{"compound": "alpha-AuTi₃", "space_group": "Pm3̄m, No. 221", "method": "DFT-PBEsol", "N(E) within ~0.2 eV of E_F [states/eV per atom]": 1.575}
{"compound": "Ta₂NbN₃", "space_group": "P3, No. 143", "method": "DFT-PBEsol", "N(E) within ~0.4 eV of E_F [states/eV per atom]": 0.115}
{"compound": "Si", "space_group": "Ia-3", "system": "neutral H interstitial, 32-atom cell, from the pure elements", "method": "DFT-r2SCAN", "remark": "doubtful: it includes the strain energy of another functional's geometry", "energy of formation [eV]": 0.8}
{"compound": "Pt₂GeSi (010)", "space_group": "Pmc2₁, No. 26", "system": "film 12.2 angstroms in thickness", "method": "DFT (LDA)", "N(E) within ~0.2 eV of E_F [states/eV per atom]": 0.478}
{"compound": "Si₇Ge", "space_group": "P4̄3m, No. 215", "method": "PET-OMat-S (machine-learned potential)", "modulus of rigidity (Hill average) [GPa]": 58.85, "Hill-averaged Young's modulus [GPa]": 143.1, "ΔE_mix vs. Fd3̄m Si and Fd3̄m Ge [meV atom⁻¹]": 7.962, "ν (Hill average)": 0.215, "Vickers hardness predicted by an empirical model [GPa]": 8.886, "longitudinal acoustic velocity (polycrystalline average) [km/s]": 7.765}
{"compound": "InGaO₃", "space_group": "Cm, No. 8", "system": "neutral V_In (4-fold site), pure-element reservoirs, 30-atom supercell", "method": "DFT-PBEsol", "energy of formation [eV]": 7.9}
{"compound": "HfZrN₂", "space_group": "P6̄m2, No. 187", "method": "RPBE", "remark": "doubtful: it includes the strain energy of another functional's geometry", "formation enthalpy [eV/atom]": -1.5}
{"compound": "SiO₂", "space_group": "P6₃22, No. 182", "system": "neutral V_O (site 2 of 2), O-rich limit, 36-atom supercell", "method": "DFT-r2SCAN", "remark": "doubtful: it includes the strain energy of another functional's geometry", "energy of formation [eV]": 6.0}
{"compound": "GaAlSb₂", "space_group": "Cm, No. 8", "method": "SevenNet-0+D3(BJ) (machine-learned potential)", "atomic volume [Å³/atom]": 29}
{"compound": "Ga₂AlAs₂Sb", "space_group": "I4̄m2, No. 119", "method": "DFT-PBE", "c33 [GPa]": 87.79, "c44 [GPa]": 43.44, "ν (Hill average)": 0.240, "Vickers hardness predicted by an empirical model [GPa]": 5.333, "longitudinal acoustic velocity (polycrystalline average) [km/s]": 4.678, "transverse wave speed c_T in a polycrystalline solid [km/s]": 2.738}
{"compound": "CdAlGaSe₄", "space_group": "C2, No. 5", "method": "DFT-r2SCAN", "atomic volume [Å³/atom]": 26}
{"compound": "Ta₂Si", "system": "slab model of the (101) surface, thickness ≈ 10 Å, Pb substituted for the outermost Si", "method": "DFT (LDA)", "work function Φ [eV]": 4.1}